At the DFT (r2SCAN) level, Cu2InBSe4 (I-4) shows a cell volume per atom of 20.6 Å³/atom.